First-principles data

When Li3MnFeO6 (No. 5) is calculated with r2SCAN+U shifted to the HSE06 gap, the long-wavelength refractive index is 2.50, the optical permittivity ε_opt is 6.23, the optical constant n at 589 nm is 2.77, the double refraction at long wavelengths is 0.331, the Δn at 589 nm is 0.460 and the constringence is 5.8.